Simulation summary

DFT-HSE06 run on TiO (P-62m), -1.6% biaxial strain in the (10-10) plane (remark: without LO-TO splitting) finished: ω_max(Γ) = 618 cm⁻¹